DFT results

Calculations on breakdown of COOH already adsorbed on rhodium (100) into CO* and OH* with optB88-vdW//rev-vdW-DF2 (remark: the same calculation in rev-vdW-DF2 missed its lab check; the saddle is mainly another motion than the bond's breaking) yield an activation barrier from the adsorbed reactant of 0.53 eV.
Calculations on Cu(iPr-amd) + H → Cu(CH3CH(CH3)NC(CH2)NCH(CH3)CH3) + H2 in the gas phase (iPr-amd: N,N'-diisopropylacetamidinate) with ωB97M-V//ωB97X-D3(BJ) (remark: this method missed its lab check on transition metals' reaction enthalpies) yield a Gibbs energy of reaction at 400 °C and 1 bar of -39.3 kJ/mol.
Calculations on a shorted capacitor of polar (Pca21) Hf0.5Zr0.5O2 (001) on Ti-ended TiN(111) and under Ta-ended TaN(111) (8 cation planes thick, ordered alloy, rock-salt TiN and rock-salt TaN strained to fit the film, abrupt single-domain model, polarization counted from cubic fluorite, polarized away from the top interface, at the interface that the polarization points toward) with r²SCAN+rVV10 (remark: not checked against measurements; an electrode reconstructed; the film became distorted at an interface; the film reconstructed here) yield an areal density of contacts from the film's O to the electrode's Ti of 22.7 per nm², a shortest length of contacts from the film's O to the electrode's Ti of 2.09 Å, a mean length of contacts from the film's O to the electrode's Ti of 2.18 Å, an areal density of contacts from the film's Hf to the electrode's Ti of 12.6 per nm², a shortest length of contacts from the film's Hf to the electrode's Ti of 2.87 Å and a mean length of contacts from the film's Hf to the electrode's Ti of 3.27 Å.
Calculations on a substitutional Rh impurity at the Ti site (Rh_{Ti}) in tetragonal strontium titanium trioxide (space group I4/mcm) (charge 0, spin 1/2, about C1 symmetry, nucleus: O with 2 Ti at 1.93 to 1.98 Å and 2 Sr at 2.64 to 2.68 Å, 4.26 Å from the atom with the most spin) with r²SCAN on HSE06 geometries (remark: some of the distortion may be the host's own) yield a quadrupole coupling eQVzz/h of ¹⁷O of -1.06 MHz and a net spin on the atom (in its Voronoi cell) of 0.009 electrons.
With rev-vdW-DF2, we obtain for the band of the Mo-O stretch of O bonded to two Cu and Mo (one mode per cell) at the reacting site after the step MoO2Cl2 → MoO2Cl* + Cl* on Cu(100) (clean) (1.0 nm² per periodic cell) (remark: such values missed their lab check in r2SCAN+rVV10; the product may have lower forms) a harmonic wavenumber of 732 cm-1.
Calculations on the etch step *Zn + *SH + HF(g) + HF(g) → *Zn-F + HF(g) + H2S(g) (HF turning SH into H2S, with a second HF as the proton's relay) on zinc-blende ZnS (110) carrying a H2S per top Zn, a third of them as dissociated SH and H (1.22 nm² slab cell) with RPBE//r²SCAN+rVV10 (remark: not checked against measurements; a better way to the gas may need less; a lower path may exist; other bonds change too; the reference surface relaxed to a lower form; the saddle covers only part of the step) yield an overall barrier (largest rise from any state to a later one, desorption included) of 0.90 eV.
With TASK on r²SCAN geometries, we obtain for BP (F-43m) with O on 3.12% of the P sites (1.3×10²¹ cm⁻³) (periodic array of neutral dopants, at the undoped r2SCAN lattice, site symmetry 3m, no spin-orbit coupling) (remark: not checked against measurements) a shift on doping of the lowest level into which the valence band edge splits (majority spin) of -0.302 eV, a spectral weight of the lowest level into which the valence band edge splits (majority spin) of 17 %, a shift on doping of the second-lowest level into which the valence band edge splits (majority spin) of -0.150 eV, a spectral weight of the second-lowest level into which the valence band edge splits (majority spin) of 62 %, a shift on doping of the third-lowest level into which the valence band edge splits (majority spin) of 0.370 eV and a spectral weight of the third-lowest level into which the valence band edge splits (majority spin) of 14 %.
With DFT-PBEsol, we obtain for Si migration by the interstitial mechanism in cubic BAs (space group F-43m) (path: the lowest for long-range travel, charge 0) (remark: a rival form or path lies close; not checked against measurements) a migration volume (positive if pressure raises the barrier) of -2.3 Å³, a slope of the migration barrier with tensile biaxial strain in the (001) plane (minimum over orientations) of -28 meV/%, a slope of the migration barrier with tensile biaxial strain in the (001) plane (maximum over orientations) of 146 meV/%, a slope of the migration barrier with tensile strain under uniaxial stress along [110] (minimum over orientations) of -80 meV/% and a slope of the migration barrier with tensile strain under uniaxial stress along [110] (maximum over orientations) of 100 meV/%.
With DFT-HSE06, we obtain for O-site N near the a-HfO2/a-InGaZn4O7 interface (site with 1 Ga, 1 In and 2 Zn neighbors in amorphous InGaZn4O7, 6.5 Å away from interface 2) (remark: one site in one model; shallow levels aren't counted; includes a wider rearrangement of the stack; a more oxidized form may be more stable) a stable charge with the Fermi level at the VBM of amorphous InGaZn4O7 of 5 e and a stable charge with the Fermi level at the CBM of amorphous InGaZn4O7 of -1 e.
With r²SCAN+rVV10, we obtain for a free-standing (01-11) film of 6 cation layers cut from hexagonal (P-3m1) La2O3 (indexed on a 3.9 × 3.9 × 6.1 Å cell, 2×1 cell, with 3 HF taken up on each face per 55 Å² cell) (remark: not checked against measurements) a surface stress along the cell's 7.86 Å edge (positive if tensile) of 1.33 N/m, a surface stress perpendicular to the cell's 7.86 Å edge (positive if tensile) of 1.03 N/m and a magnitude of the shear surface stress along the cell's 7.86 Å edge of 0.19 N/m.
Calculations on an O atom (neighbours Ga at 1.85 Å (which has 4 O), Ga at 1.87 Å (4 O), In at 2.12 Å (5 O); 2.42 Å from the defect) at an O vacancy (charge +2; the missing O was bonded to 2 In and 1 Ga; nearest metals Ga at 2.1 Å, In at 2.2 Å, In at 2.3 Å, In at 3.2 Å and Zn at 3.3 Å) in amorphous In-Ga-Zn-O (In:Ga:Zn = 3:1:1) with r²SCAN ΔSCF (remark: not checked against measurements; a learned potential made the glass; includes a lasting rearrangement of the glass; without the cell's charged background, about 0.2 eV higher per unit of positive charge) yield a core-level O 1s binding-energy shift (relative to its element's mean in the defect-free film) of 0.65 eV.
With ωB97X-D3(BJ), we obtain for the gas-phase ligand exchange NbH3Cp2 + AlCl3 → NbH3CpCl + AlCpCl2 a transition-state entropy at 298 K and 1 bar (relative to the separated reactants, singlet path, step 2 of 2) of -175.8 J/(mol K) and a zero-point contribution to the transition-state enthalpy (relative to the separated reactants, singlet path, step 2 of 2) of 2.4 kJ/mol.
Calculations on an In atom (bonded to 5 O; 3.99 Å from the defect) at an O vacancy with two H 4.1 and 4.2 Å away (charge 0; as two H on metals; the missing O was bonded to 4 In; the metals nearest to the vacant site are In at 2.3 Å, In at 2.6 Å, In at 2.6 Å, In at 2.8 Å and Zn at 3.0 Å) in amorphous ternary oxide containing indium and zinc in a mole ratio of 1 to 2 with HSE06 on r²SCAN geometries (remark: such values missed their lab check, which had only other elements; a learned potential made the glass) yield a quadrupole coupling C_Q of ¹¹⁵In of 239 MHz.
With HSE06 on r²SCAN geometries, we obtain for an In atom (bonded to 5 O; to 6 O without the defect; 3.79 Å from the defect) at an O vacancy with one H 2.3 Å away (charge -1; as H on metal; the missing O was bonded to 3 In and 1 Ga; the metals nearest to the vacant site are In at 1.9 Å, In at 1.9 Å, Ga at 2.1 Å, In at 2.6 Å and Ga at 3.6 Å) in amorphous InGaZnO4 (remark: such values missed their lab check, which had only other elements; a learned potential made the glass; it may ionize in a larger cell; metals trap two of the electrons, and in HSE06 such forms are almost never as stable as charge +1) a quadrupole coupling C_Q of ¹¹⁵In of 143 MHz.
With DFT-r2SCAN, we obtain for Mo3Si (trimolybdenum silicide) (space group Pm-3n) (Cr3Si prototype, [100] tensile loading, all other stresses zero) a strain energy (at 1% tensile strain) of 1.9 meV/atom, a strain energy (at 2.5% tensile strain) of 11.2 meV/atom, a strain energy (at 5% tensile strain) of 41.9 meV/atom, a strain energy (at 7.5% tensile strain) of 88.1 meV/atom, a strain energy (at 10% tensile strain) of 146.3 meV/atom and a strain energy (at 12.5% tensile strain) of 213.7 meV/atom.
With r²SCAN+rVV10, we obtain for the reaction PH3(g) → PH2* + H* (dissociative adsorption; PH2 goes to the In atom and H to the As atom) at two bonded surface atoms (bare In and bare As) on adsorbate-free GaAs(110) (in-plane supercell area 1.35 nm²) (remark: not checked against measurements; the adsorbed state is at another site) an adsorption energy before reaction (negative if bound) of -0.81 eV.